Computed values

BLYP gives B20 NiSi [P2₁3, cubic] an electronic density of states near the Fermi level (within about 0.2 eV) of 0.326 states/eV per atom.

PET-OMat-S (machine-learned potential) gives a neutral missing In atom (site 5 of 5) in In₅AlAs₂Sb₄ [Pmm2, orthorhombic] (24-atom supercell, referenced to the pure elements) (remark: doubtful) an energy of formation of 0.18 eV.